Au₂CdS₃SnTe (Cm) / HSE06 (remark: doubtful) / calculated band gap 0.46 eV
BaGeIn (P3m1) / PBEsol / resistivity times mean free path, ρλ (in the basal plane) 23.89 10⁻¹⁶ Ω m² / resistivity times mean free path, ρλ (along c) 23.39 10⁻¹⁶ Ω m²
I₆MgV₂ (C2/m) / r²SCAN+D3(BJ) / volume 33.0 Å³ per atom
NbPt₂Ru₄Ta (I4/mmm) / r²SCAN+rVV10 / energy of formation -0.47 eV per atom
GaAl6P3As4 (C2/m) / PBEsol / volume 17.3 Å³ per atom
A15 Ta3Au (Pm-3n) / HSE12s / lowest optical phonon at the zone centre (negative if imaginary) 81.63 cm⁻¹
NbSi (Fm-3m) / r²SCAN+rVV10 (remark: doubtful: it includes the strain energy of another functional's geometry) / energy of formation -0.24 eV per atom
AlSc2Zr (P4/mmm) / SOGGA / volume 20.9 Å³ per atom
CaO₂ (Pa3̄) / r2SCAN / calculated band gap 4.00 eV
HfIn₂Zn (P4/mmm) / PBEsol / density of states within about 0.2 eV of the Fermi level 0.319 states/eV per atom / shear modulus (Hill average) 51.89 GPa / Young's modulus (Hill average) 132.0 GPa / elastic constant C11 159.7 GPa / elastic constant C12 62.13 GPa / elastic constant C13 66.07 GPa
BIn₄Sb₅ (R3m) / HSE06 / calculated band gap 0.00 eV
Cu₂LiS₄V (P4̄2m) / PBEsol / volume 20.8 Å³ per atom